Q: What does HISS give for a Si vacancy near the interface of a HfO$_{2}$/SiO$_{2}$ stack on Si(110) (0.6 Å into the Si from interface 4, the lower (110) face of Si against SiO2, at a site bonded to 1 O + 3 Si) (remark: one site in one model; the defect moves or rebonds away from this site; includes a wider rearrangement of the stack; not converged with the cell's size; the same calculation in HSE06 missed its lab check)?
A: The transition level above valence band of Si (+2/0) is 0.13 eV.